{"formula": "Ti2Rh", "sg": "I4/mmm", "xc": "DFT-r2SCAN", "lattice constant a [Å]": 3.050, "lattice constant c [Å]": 9.807, "measured": "a = 3.078, c = 9.882 Å (MoSi2 type)"}